Crystal & System & Functional & Remark & Result \\
\hline
HfO$_2$(001) (monoclinic, fluorinated, bridging F: 7.6 nm⁻²) & N atom (bonded to 3 F, and to Hf of the surface) of intact adsorbed NF3, coverage 0.95 per nm² & HSE06 ΔSCF on r²SCAN+rVV10 geometries & its lab check passed, but had no case like this; one of several forms of this termination; the surface is metastable, as it has a lower form; at best metastable, as a reacted form is lower; less sure, as electrons probably drifted into a level that the hole pulls down & E$_B$(N 1s) (adsorbate-free surface E$_{vac}$ = 0, calibrated to one experimental line) 414.10 eV \\
nitrided SiO$_2$/4H-SiC (polar faces) & N atom (bonded to 1 H at 1.03 Å and 3 Si at 1.87 to 1.96 Å; bonded to the added H; 0.9 Å into the 4H-SiC from the interface at the C face (000-1) of 4H-SiC) at interstitial H (charge +1; 0.1 Å into the amorphous SiO2 from the interface at the C face (000-1) of 4H-SiC) in a stack & PBEsol ΔSCF on HSE06 geometries & atoms' shifts narrowly missed their lab check; one small model of the interface & N 1s BE (vs. 4H-SiC VBM, calibrated to one measured line) 399.45 eV \\
bare (10$\bar{1}$0) β-Si$_3$N$_4$ & surface N atom (bonded to 2 Si, and to Hf of the adsorbate; level with the adsorbate-free surface's top heavy atom) beside reacted Hf(NMe2)4 (split into C6H17HfN3 (on N and Si), H (on N) and C2H6N (on Si)), coverage 0.76 per nm² & r²SCAN ΔSCF on r²SCAN+rVV10 geometries & its lab check passed, but had no case like this; other products may be lower & E$_B$(N 1s) (adsorbate-free surface E$_{vac}$ = 0, calibrated to one experimental line) 402.62 eV; N 1s CLS relative to the substrate component -0.89 eV; initial-state N 1s chemical shift referenced to the substrate signal -0.60 eV; final-state (screening) contribution to the N 1s binding energy shift from the substrate line -0.29 eV \\
Si(100)-(2×1), with one F on each dimer atom & N atom (in C8H24N4Ta; bonded to 2 C and Ta; N-C 1.45 Å, N-Ta 2.00 Å; one of 2 alike) of reacted Ta(NMe2)5 (split into C8H24FN4Ta (with F from the slab, with no bond to the surface) and C2H6N (on Si)), coverage 0.85 per nm² & r²SCAN ΔSCF on r²SCAN+rVV10 geometries & its lab check passed, but had no case like this; other products may be lower & E$_B$(N 1s) (adsorbate-free surface E$_{vac}$ = 0, calibrated to one experimental line) 403.67 eV \\